Calculated properties

compound	space group	functional	result
monoclinic Cd1 O3 Po1	No. 9	GGA-PBEsol	net moment 0.00 μB per atom
NaMgAs	Pnma	r²SCAN	electronic permittivity by r2SCAN 7.40